{"formula": "monoclinic Y₂TeSeF₂", "sg": "C2/m", "case": "(010)-plane biaxial strain: +0.5%", "xc": "MACE-MPA-0 (machine-learned potential)", "strain energy [meV per atom]": 0.405, "half-trace of the in-plane stress tensor (compression negative) [GPa]": 0.545}
{"formula": "monoclinic Hf₂GeS₄Se₂", "sg": "Cm", "case": "uniaxial strain ∥ [010]: -1.5%, transverse dimensions constant", "xc": "r2SCAN+rVV10", "strain energy [meV per atom]": 2.393, "uniaxial tensile stress (negative in compression) [GPa]": -2.215}
{"formula": "α-dibismuth tritelluride", "case": "uniaxially strained by -3% along [11-20]", "xc": "rev-vdW-DF2", "strain energy [meV per atom]": 4.814, "uniaxial tensile stress (negative in compression) [GPa]": -1.445}
{"formula": "rhombohedral ordered Ge₀.₃Si₀.₇", "sg": "R3m", "case": "biaxially strained by +1.5% in the (0001) plane, cell otherwise fixed", "xc": "Tersoff (force field)", "strain energy [meV per atom]": 6.417, "half-trace of the in-plane stress tensor (compression negative) [GPa]": 3.200}
{"formula": "4H-zinc monosulfide", "case": "(0001)-plane biaxial strain: +1.2%", "xc": "PET-OMat-S (machine-learned potential)", "strain energy [meV per atom]": 2.670, "half-trace of the in-plane stress tensor (compression negative) [GPa]": 1.725}
{"formula": "PtSSe", "sg": "C2/m", "case": "+2.4% biaxial strain in the (100) plane", "xc": "vdW-DF-cx", "strain energy [meV per atom]": 13.27, "half-trace of the in-plane stress tensor (compression negative) [GPa]": 4.174}
{"formula": "tetragonal Si₃Ge₂Sn", "sg": "I-4m2", "case": "uniaxial strain ∥ [001]: -3.6%, transverse dimensions constant", "xc": "r2SCAN", "strain energy [meV per atom]": 12.93, "uniaxial tensile stress (negative in compression) [GPa]": -4.909}
{"formula": "body-centered cubic columbium", "case": "(001)-plane biaxial strain: +2%", "xc": "EAM (force field)", "strain energy [meV per atom]": 9.049, "half-trace of the in-plane stress tensor (compression negative) [GPa]": 3.976}